Simulation summary

formula; symmetry; functional; result
AlCu3Ti; Cmcm, #63; r2SCAN meta-GGA; magnetic moment 0.00 Bohr magnetons per atom
AlGaAg2Te4; I-4, #82; HSE06 hybrid DFT; calculated minimum direct band gap 1.59 eV